Simulation summary

r2SCAN+rVV10 gives a free-standing (111) film of 5 cation layers cut from cubic (Fm-3m) ZrO2 (with 2 × (O replaced by 2 F) on each face per 45 Å² cell) (remark: not checked against measurements; the film left that phase as it relaxed, and what it became depends on the search) a change from the bulk in the spacing between cation layers 1 and 2 (counted from the surface, mean of both faces) of 5.9 % and a change from the bulk in the spacing between cation layers 2 and 3 (counted from the surface, mean of both faces) of 4.2 %.
r2SCAN molecular dynamics gives the recoil ejection of Ni from the surface of pristine Ni(110) (outermost Ni atom (7 Ni–Ni bonds to the surface) given a recoil energy of 5.728 eV along the outward normal, 0.68 nm² cell, 0 K, single trajectory) a kinetic energy of the Ni along the normal (at 143.95 fs) of 0.50 eV.
r2SCAN+rVV10 predicts that the etch reaction ZnF2(s) + 2 PMe3(g) → ZnF2(PMe3)2(g) of ZnF2 bulk phase (P42/mnm) has an overall reaction energy per atom removed of 0.73 eV.
HSE06 on r2SCAN geometries gives a Zn atom (bonded to 4 O; 2.43 Å from the defect) at interstitial H (charge +1; as a hydroxyl; nearest metals Zn at 2.4 Å, Zn at 2.4 Å, In at 2.6 Å, Ga at 2.7 Å and In at 2.9 Å) in amorphous mixed oxide of indium, gallium and zinc in the atomic proportions 5:1:6 (remark: such values missed their lab check; a learned potential made the glass; the sign means little, as η is near 1) a quadrupole coupling C_Q of ⁶⁷Zn of 14.1 MHz.
RPBE//rev-vdW-DF2 predicts that CHCC* → CH* + C2* on the Al/Cu-terminated θ-CuAl2(101) surface (remark: the surface itself rearranges) has an activation barrier from the adsorbed reactant of 1.56 eV.
ωB97X-D3(BJ) gives gaseous Mo(C2Me2)(CO)5 (name: (2-butyne)pentacarbonylmolybdenum) a shortest Mo-C distance (center to ligand) of 1.989 Å, a longest Mo-C distance (center to ligand) of 2.459 Å, a smallest C-Mo-C angle of 88 degrees, a largest C-Mo-C angle of 178 degrees, a smallest C-Mo-C2Me2 angle of 91 degrees and a largest C-Mo-C2Me2 angle of 180 degrees.
r2SCAN meta-GGA gives an In atom (bonded to 6 O; 3.86 Å from the defect) at an O vacancy (charge +2; the missing O was bonded to 1 In and 2 Ga; nearest metals In at 2.4 Å, Ga at 2.4 Å, Zn at 2.7 Å, Zn at 2.8 Å and Zn at 3.0 Å) in amorphous mixed oxide of indium, gallium and zinc in the atomic proportions 1:2:1 (remark: such values missed their lab check, which had only other elements; a learned potential made the glass) a quadrupole coupling C_Q of ¹¹⁵In of 145 MHz and a field-gradient asymmetry η of 0.57.
DFT (PBEsol) gives La on the Al site in cubic AlSb (F-43m, No. 216) (uncharged defect, lanthanum relaxed away from the ideal site, effectively an interstitial with an adjacent vacancy) an on-site force constant of La (softest direction) of 2.4 eV/Å², an on-site force constant of La (intermediate direction) of 9.0 eV/Å² and an on-site force constant of La (stiffest direction) of 9.0 eV/Å².